scalar-relativistic Hartree-Fock run on Au + Hg system (two neutral atoms in free space), lowest electronic state found, relative to the separated-atom limit (remark: not checked against measurements) finished: interaction energy ΔE_int at 1 Å = 382.5 eV, interaction energy ΔE_int at 1.1 Å = 248.2 eV, interaction energy ΔE_int at 1.2 Å = 163.3 eV, interaction energy ΔE_int at 1.3 Å = 108.5 eV, interaction energy ΔE_int at 1.4 Å = 72.59 eV, interaction energy ΔE_int at 1.5 Å = 48.35 eV
ωB97X-D3(BJ) run on gaseous MoO2Cl2(py)⁺, doublet, rearranged, cation of: dichlorodioxo(pyridine)molybdenum finished: minimum Mo-O distance = 1.635 Å, minimum Mo-Cl distance = 2.219 Å, Mo–N distance = 2.923 Å
ωB97M-V//ωB97X-D3(BJ) run on encounter complex of SiCl(CH3)3 and SiH2 preceding the gas-phase insertion that yields CH3SiH2SiCl(CH3)CH3, singlet spin state (remark: not checked against measurements) finished: enthalpy relative to the separated reactants at 298 K = -43.6 kJ mol⁻¹
transition-state theory on r2SCAN+rVV10 run on non-crystalline HfO2 with 6.7 surface OH groups per square nanometer, reaction C3H9Si* + H2O → C3H10OSi + H* at a full inhibitor layer of methoxytrimethylsilane (bound by SiMe3(OMe) + H* → SiC3H9* + CH4O; 2.5 per nm²), A = 1.19 nm², P = 10 Pa (remark: this method missed its lab check on layers' densities and losses; one patch of a glass that a learned potential made; with estimated vibrations) finished: log10(net TOF / s⁻¹) at 150 °C, without competing reactions = -13.2, log10(net TOF / s⁻¹) at 250 °C, without competing reactions = -10.6, log10(net TOF / s⁻¹) at 350 °C, without competing reactions = -8.8, log10(net TOF / s⁻¹) at 450 °C, without competing reactions = -7.5
transition-state theory on ωB97M-V//r2SCAN+rVV10 run on amorphous Si3N4 surface with 4.3 NH2 nm⁻² and 4.3 NH nm⁻², reaction [C2H3O2]* + Hf(MeCp)2Me2 → Me* + [C2H3O2]Hf(MeCp)2Me (Hf(MeCp)2Me2 = dimethylbis(methylcyclopentadienyl)hafnium) at a full inhibitor layer of acetic acid (bound by AcOH + NH2* → C2H3O2* + NH3; 4.3 per nm²), A = 1.16 nm², P = 10 Pa (remark: not checked against measurements; an unconfirmed saddle; its edge-sharing tetrahedra may be unusually reactive; one patch of a glass that a learned potential made; the slab has a lower form; with estimated vibrations) finished: Arrhenius activation energy at 250 °C, relative to the adsorbed state = 2.41 eV, log10 of the forward rate constant from the adsorbed state (s⁻¹) at 250 °C = -12.0, log10 of the rate constant of the reverse reaction in s⁻¹ at 250 °C = -16.4, log10 of the reactive sticking probability at 250 °C = -21.1
DFT-r2SCAN run on α-Ti in P63/mmc, hexagonal, vacancy-assisted diffusion of substitutional Ga on Ti sites, path: the lowest for long-range travel within one plane (remark: a rival form or path lies close; the same calculation in PBEsol missed its lab check) finished: migration volume (positive if pressure raises the barrier) = 1.4 Å^3, biaxial strain sensitivity of the activation energy for migration, (001) plane, tension positive = -91 meV/%, minimum strain derivative of the migration barrier over orientations, uniaxial stress along [100] (tensile strain positive) = -69 meV/%, highest change in migration barrier per unit tensile strain over all orientations, uniaxial stress along [100] = 52 meV/%
DFT-HSE06 run on Si-doped o-ZrO2 (Pca2₁) at 6.25% of the cation sites, with the dopants layered in successive adjacent cation planes perpendicular to b, variable-cell relaxation to zero stress, Zr30Si2O64 supercell (remark: not checked against measurements) finished: tr(ε∞)/3 = 4.59
scalar-relativistic PBE0 run on K + Sn system (two neutral atoms in free space), lowest-energy state found, classical scattering from the repulsive branch, as a function of c.m. collision energy (remark: not checked against measurements) finished: momentum-transfer cross section at 100 eV = 4.68 Å², momentum-transfer cross section at 300 eV = 2.73 Å², momentum-transfer cross section at 1000 eV = 1.40 Å², momentum-transfer cross section at 3000 eV = 0.692 Å²